formula & symmetry & theory & result \\
\hline
Cd₄Nb₂O₉ & P3̄c1, #165 & r2SCAN & bulk modulus 149 GPa \\
perovskite SrBiO₃ & - & DD-r2SCANH with spin-orbit coupling & computed band gap 1.30 eV \\
Ru2TiAl & Pmma & OFR2 & energy of formation -0.75 eV/atom \\
Hf₂ZrC₂N & P6₃/mmc, #194 & r2SCAN & volume 12.4 Å³/atom \\